Calculated properties

When an I atom (bonded to Si, and to Al of the surface) of intact adsorbed SiH2I2 on bare AlN(10-10) (coverage 1.08 per nm²) is calculated with r²SCAN ΔSCF on r²SCAN+rVV10 geometries (remark: its lab check passed, but had no case like this; at best metastable, as a reacted form is lower), the binding energy E_b of the iodine 3d5/2 level with respect to the vacuum level of the surface without adsorbates (calibrated to one measured line) is 624.90 eV.
We ran HSE06//r²SCAN+rVV10 on the reaction 1/2 O2(g) → O(surface) on Si0.5Ge0.5(100)-(2×1) precovered with 1 ML Cl (one per dimer atom), after adsorptive uptake of 6.5 O/nm² (1.23 nm^2 surface supercell) (remark: r2SCAN+rVV10 missed its lab check on metals; a rebuilt layer, which a real surface needn't reach; one random arrangement of the alloy) and found that its coverage-averaged reaction energy, 3.3 nm⁻² → this coverage is -4.25 eV.
When the reaction MoO2(acac)2* → MoO2(CH3C(O)CC(CH3)O)(acac)* + H* on Mo(110) precovered with 14.3 Zn per nm² (1.75 nm² cell, acac: acetylacetonate) is calculated with rev-vdW-DF2 (remark: this method missed its lab check on clean surfaces' barriers; it binds differently on the clean surface), the ΔE_TS relative to the clean surface (gas-phase reference for both) is 5.80 eV.
We ran ωB97M-V/C-PCM//B3LYP-D4 on aqueous Zr–N bond cleavage by H2O2 (O–O bond intact) in the Zr(OH)3-NHZr(OH)3 cluster model of an oxidized zirconium nitride surface (3 added explicit waters, c(etchant) = 1 mol/L, via initial addition of the new group to the metal) (remark: this method missed its lab check; includes the metal's uptake of water; the metal may hold too few waters; forms with a further bridge, which can be much lower, were left out) and found that its G(TS1) − G(separated reactants) for Zr–O formation at 25 °C is -172.6 kJ mol⁻¹, its Gibbs free energy change from the isolated reactants to the second transition state (hydrogen transfer) at 25 °C is -171.1 kJ mol⁻¹ and its ΔG(separated reactants → Int3, 25 °C) with the bond unbroken and a new metal-bound group other than H₂O is -230.3 kJ mol⁻¹.
We ran transition-state theory on r²SCAN+rVV10 on a single adatom of Ir at a step of type A (square microfacet) on Os(0001) (remark: this method missed its lab check on barriers; the prefactor is assumed, and may be tenfold off) and found that its Γ_ex per path for step descent at 25 °C is 0.00013 s⁻¹, its Γ_ex per path for step descent at 100 °C is 0.25 s⁻¹, its Γ_ex per path for step descent at 250 °C is 1400 s⁻¹ and its Γ_ex per path for step descent at 400 °C is 170000 s⁻¹.
When polar orthorhombic (Pca21) Hf0.5Zr0.5O2 with La on 6.25% of the cation sites and H on 3.12% of the anion sites (stress-free, one quasi-random Hf15Zr15La2O62H2 cell, uniform polarization reversal with oxygen crossing the cation planes, through Pbcm) is calculated with r²SCAN+rVV10, the volume per cation at the transition state is 33.42 Å^3 and the calculated bandgap energy (at the transition state) is 4.59 eV.
We ran RPBE//rev-vdW-DF2 on SiH3CH3 on Si-terminated Mo3Si(110) with 8.9 preadsorbed Si atoms per nm² (cell cross-section 1.35 nm^2) (remark: the same calculation in rev-vdW-DF2 missed its lab check on clean surfaces; it binds differently on the clean surface) and found that its ΔΔE_ads vs. clean surface (positive = weaker binding) is 0.92 eV.
We ran r²SCAN molecular dynamics on the Se recoil in tungsten(IV) selenide (WSe2) (2H stacking, CN = 3 (W), 150-atom cell, 0 K, cell parameters from r2SCAN+rVV10, launched about 3° from a bond line but away from the bonded atom, 98° off the nearest bond, 133° to c, miss distance 2.3 Å from the Se atom 3.0 Å in front, one MD trajectory, 10.9 eV PKA) and found that its recoil atom displacement after 695.54 fs is 5.88 Å and its recoil atom displacement after 1040.54 fs is 6.17 Å.
When Bi replacing Zr (Bi_Zr) in lead zirconate titanate 50/50 (Pb2ZrTiO6) in #160 is calculated with r²SCAN (remark: this charge state isn't settled), the distance between Bi and its nearest neighbor O in the +1 charge state is 2.05 Å, the Bi displacement from the ideal lattice site, charge state +1 is 0.09 Å, the distance between Bi and its nearest neighbor O in the -1 charge state is 2.23 Å and the Bi displacement from the ideal lattice site, charge state -1 is 0.04 Å.
When an O atom (bonded to 2 In and 2 Ga; to 1 In and 2 Ga without the defect; 2.59 Å from the defect) at an O vacancy with one H 2.3 Å away (charge -1; as H on metal; the missing O was bonded to 1 In and 2 Ga; the metals nearest to the vacant site are Ga at 1.7 Å, In at 1.7 Å, Ga at 2.2 Å, Zn at 3.2 Å and In at 3.2 Å) in amorphous In-Ga-Zn oxide (In:Ga:Zn = 2:1:1) is calculated with HSE06 on r²SCAN geometries (remark: such values missed their lab check; a learned potential made the glass; it may ionize in a larger cell; metals trap two of the electrons, and in HSE06 such forms are almost never as stable as charge +1; the sign means little, as η is near 1), the ¹⁷O quadrupole coupling constant (C_Q) is 3.04 MHz.
We ran B3LYP-D4/C-PCM with no outer waters on [Bi(H3SiO4)(OH)(H2O)5]+ (solvent: water) (distorted pentagonal bipyramidal, singlet, ligand bound by 1 O, protonated at O ×3; ligand, in any protonation state: silicate) and found that its r(O–H) for the most positive H is 0.972 Å, its zero-point energy (ZPE) is 469.9 kJ mol⁻¹ and its Bi coordination number is 7.
When gaseous WO2H2 (name: dihydridodioxotungsten) is calculated with binary-encounter-Bethe (BEB) theory on Hartree-Fock orbitals with an ωB97M-V threshold (remark: not checked against measurements), the total electron-impact ionization cross section at 12 eV is 0.00776 Å².
We ran LAK ΔSCF on r²SCAN geometries on an In atom (neighbours O at 2.11, 2.12, 2.14, 2.17, 2.21 and 2.57 Å; nearest metal In at 3.22 Å; 2.6 Å from the defect) at interstitial H (charge +1; as a hydroxyl; nearest metals Ga at 2.4 Å, In at 2.6 Å, In at 2.7 Å, In at 2.8 Å and In at 3.1 Å) in a-InGaO (In:Ga = 3:1) (remark: not checked against measurements; a learned potential made the glass; without the cell's charged background, about 0.2 eV higher per unit of positive charge) and found that its In 3d chemical shift in binding energy, referenced to the average of all In sites in the defect-free film is 0.25 eV.
When a Ga atom (bonded to 4 O; 3.06 Å from the defect) at an O vacancy holding two H (charge 0; as two H on metals; the missing O was bonded to 1 In, 1 Ga and 1 Zn; nearest metals Zn at 1.8 Å, Ga at 2.1 Å, In at 2.6 Å, Ga at 3.1 Å and Ga at 3.2 Å) in a-In–Ga–Zn–O with cation ratio In:Ga:Zn = 1:2:1 is calculated with r²SCAN (remark: such values missed their lab check; a learned potential made the glass; the sign means little, as η is near 1), the C_Q(⁷¹Ga) is 18.8 MHz and the asymmetry η_Q of the quadrupole coupling tensor is 0.96.
When a Ga atom (bonded to 4 O; 3.61 Å from the defect) at an O vacancy with one H 3.9 Å away (charge -1; as H on metal; the missing O was bonded to 2 Ga and 2 Zn; the metals nearest to the vacant site are Ga at 1.4 Å, Ga at 1.7 Å, Ga at 2.1 Å, Ga at 3.0 Å and Ga at 3.6 Å) in amorphous Ga-Zn oxide (Ga:Zn = 5:1) is calculated with LAK on r²SCAN geometries (remark: such values missed their lab check; a learned potential made the glass; metals trap two of the electrons; the sign means little, as η is near 1), the C_Q(⁷¹Ga) is 7.2 MHz.
When an O atom (bonded to 3 In and 1 Zn; 3.40 Å from the defect) at an O vacancy holding two H (charge +2; as one H on metal and a hydroxyl; the missing O was bonded to 3 In; nearest metals In at 1.9 Å, In at 2.2 Å, In at 2.7 Å, In at 3.1 Å and In at 3.3 Å) in amorphous In-Zn oxide (In:Zn = 5:1) is calculated with HSE06 on r²SCAN geometries (remark: such values missed their lab check; a learned potential made the glass), the ¹⁷O quadrupole coupling constant (C_Q) is -2.28 MHz.
We ran transition-state theory with Eckart tunneling on PBE0-D3(BJ)//ωB97X-D3(BJ) on the gas-phase reaction Hf(CH3O)(MeCp)2(CH3) + cyclo[CH2SiH2CH2SiH2] → Hf(CH2SiH2CH2SiH2(cyclo[CHCHCHCHC(CH3)]))(CH3O)(MeCp)(CH3) (second reactant: a molecular model of a carbosilane ring of two Si; surface modeled: a low-k organosilicate) (remark: not checked against measurements; another of the model's groups binds in the highest saddle, which may lie too low) and found that its log10(k_∞/cm³ molecule⁻¹ s⁻¹) at 100 °C is -42.6, its log10(k_∞/cm³ molecule⁻¹ s⁻¹) at 200 °C is -37.0, its log10(k_∞/cm³ molecule⁻¹ s⁻¹) at 300 °C is -33.3 and its log10(k_∞/cm³ molecule⁻¹ s⁻¹) at 400 °C is -30.7.
When an O atom (neighbours Zn at 2.03 Å (which has 5 O), In at 2.15 Å (5 O), In at 2.16 Å (6 O), In at 2.21 Å (5 O)) in a-In–Ga–Zn–O with cation ratio In:Ga:Zn = 5:1:6 (defect-free, melt-quenched sample 5, broadened by 1 eV, energy scale aligned to the experimental peak of ZnO) is calculated with LAK with a full core hole on r²SCAN geometries (remark: such values missed their lab check; a learned potential made the glass), the onset energy of the oxygen K-edge NEXAFS spectrum at the 0.25 Mb level is 531.29 eV, the center of gravity of the O K-edge absorption from 528 to 548 eV is 538.40 eV, the energy of the 1st of 4 peaks in the oxygen K-edge X-ray absorption spectrum is 533.3 eV, the energy of the 2nd of 4 peaks in the O K-edge XANES is 537.2 eV, the O K-edge photoabsorption peak location (no. 3 of 4) is 539.9 eV and the position of the 4th of 4 absorption peaks at the O K edge is 544.5 eV.
When substitutional Zr at the Ta site 0.8 Å below the Si-terminated TaSi2(10-12) surface is calculated with BEEF-vdW on rescaled rev-vdW-DF2 geometries (remark: the same calculation in rev-vdW-DF2 missed its lab check on pure metals), the substitution energy of Zr for Ta relative to bulk Zr and bulk Ta is -0.43 eV and the ΔE_seg (this site minus the equivalent site at 4.2 Å depth) is -0.41 eV.
We ran GGA-PBEsol on the band of the C-C stretch of CH3 bonded to C (mixed with the wag of CH2 bonded to C and Ru; rock of CH2 bonded to C and Ru; the higher in wavenumber of 2 such; one mode per cell) at the reacting site after the step Ru(dmbd)(CO)3 → Ru(dmbd)(CO)2* + CO* (dmbd = 2,3-dimethylbutadiene) on clean W(110) (supercell cross-section 1.1 nm²) (remark: the product may have lower forms) and found that its average length of the bonds undergoing the stretching vibration is 1.494 Å.
We ran PBEsol on rescaled r²SCAN geometries on a free-standing [10-10] nanowire (d = 0.48 nm) of rhenium (Re) in #194 (6 atoms/cell) (remark: this method missed its lab check on elements' work functions) and found that its WF is 4.29 eV.
We ran rev-vdW-DF2 on the band of the scissor of SiH2 bonded to two O (mixed with the bend of OH bonded to Ga and In; one mode per cell) at the reacting site after the step O-SiH2(NEt2)* + H2O → O-SiH2(OH)* + HNEt2 (earlier: SiH2(NEt2)2 binds at O-H and loses NEt2 as HNEt2) on a-InGaZnO4 with 6.9 surface OH sites per nm² (supercell cross-section 1.2 nm²) (remark: not checked against measurements; one small patch, and a learned potential made the glass; the product may have lower forms) and found that its IR intensity per cell with the field normal to the surface is 6.4 km/mol.
We ran r²SCAN on Al diffusing along the (20-21)[1-210] STGB of hcp Ru (remark: this method missed its lab check) and found that its E_m(Al_Ru–V_Ru) along [1-210] is 1.17 eV and its E_m(Al_Ru–V_Ru) along [10-1-4] is 2.60 eV.
When a vacancy of O next to a vacancy of O in α-quartz SiO2 in P3221 (net spin 0 μB at charge +2 and 1 μB at charge +1) is calculated with DD-r²SCAN (remark: one charge is never the lowest (negative U); an unsure charge correction; the carrier changes its orbital on the way; such barriers missed their lab check, and real ones can be far lower), the non-radiative hole-capture barrier by Marcus theory, starting from charge state +1 is 1.68 eV.